Simulation summary

a-Al₂O₃ with an OH site density of 7.2 sites/nm², H2 adsorbed on a full inhibitor layer of hexamethyldisilazane (bound by SiMe3(NHSiMe3) + H* → SiC3H9* + SiC3H11N; 2.7 per nm²), 1.11 nm² cell, gas at 10 Pa
functional: transition-state theory on r²SCAN+rVV10
remark: this method missed its lab check on layers' densities and losses; one patch of a glass that a learned potential made; the slab has a lower form
base-10 logarithm of the equilibrium fractional coverage of the intact adsorbate at 250 °C, without reactions: -8.2

clean TiN(100), RuO4 adsorbed on a full inhibitor layer of HCOOH (bound by HCOOH → CHO2* + ½ H2; 5.6 per nm²), less one molecule per cell,, 1.78 nm² cell, gas at 10 Pa
functional: transition-state theory on optB88-vdW//r²SCAN+rVV10
remark: not checked against measurements; with estimated vibrations
base-10 logarithm of the equilibrium fractional coverage of the intact adsorbate at 250 °C, without reactions: 0.0

a-SiO₂ with an OH site density of 4.1 sites/nm², Mo(CO)6 adsorbed on a full inhibitor layer of bis(dimethylamino)dimethylsilane (bound by SiMe2(NMe2)2 + H* → SiC4H12N* + C2H7N; 2.1 per nm²), 1.45 nm² cell, gas at 10 Pa
functional: transition-state theory on r²SCAN+rVV10
remark: not checked against measurements; one patch of a glass that a learned potential made; the slab has a lower form; with estimated vibrations
base-10 logarithm of the equilibrium fractional coverage of the intact adsorbate at 250 °C, without reactions: -8.1

amorphous Si3N4 with 4.3 NH2 and 4.3 NH per nm², bis(cyclopentadienyl)ruthenium adsorbed, 1.16 nm² cell, gas at 10 Pa
functional: transition-state theory on HSE06-D3(BJ)//r²SCAN+rVV10
remark: not checked against measurements; one patch of a glass that a learned potential made; the slab has a lower form
base-10 logarithm of the equilibrium fractional coverage of the intact adsorbate at 250 °C, without reactions: -4.9

a-HfO₂ with an OH site density of 6.7 sites/nm², aniline adsorbed, 1.19 nm² cell, gas at 10 Pa
functional: transition-state theory on r²SCAN+rVV10
remark: not checked against measurements; one patch of a glass that a learned potential made
base-10 logarithm of the equilibrium fractional coverage of the intact adsorbate at 250 °C, without reactions: -1.6

clean (0001) facet of Ru, MoCl5 adsorbed, 1.01 nm² cell, gas at 10 Pa
functional: transition-state theory on rev-vdW-DF2//r²SCAN+rVV10
remark: this method missed its lab check on desorption
base-10 logarithm of the equilibrium fractional coverage of the intact adsorbate at 250 °C, without reactions: 0.0

clean (110) facet of Mo, tetrakis(dimethylamido)molybdenum adsorbed on a full inhibitor layer of acetic acid (bound by AcOH → C2H3O* + O* + ½ H2; 3.9 per nm²), less one molecule per cell,, 1.54 nm² cell, gas at 10 Pa
functional: transition-state theory on r²SCAN+rVV10
remark: not checked against measurements; each molecule is taken to wait as the bound ion; the adsorbed precursor is ionized, so this holds only at about one per cell; with estimated vibrations
base-10 logarithm of the equilibrium fractional coverage of the intact adsorbate at 250 °C, without reactions: -0.3

clean (110) facet of W, (cyclopentadienyl)tris(dimethylamido)hafnium adsorbed on a full inhibitor layer of isopropanol (bound by iPrOH → C3H7O* + ½ H2; 4.0 per nm²), less one molecule per cell,, 1.48 nm² cell, gas at 10 Pa
functional: transition-state theory on r²SCAN+rVV10
remark: not checked against measurements; with estimated vibrations
base-10 logarithm of the equilibrium fractional coverage of the intact adsorbate at 250 °C, without reactions: -8.8